DFT results

1. chalcopyrite MgSiAs2, -1.5% (001) biaxial strain: r2SCAN+D3(BJ) volume 22.8 A^3/atom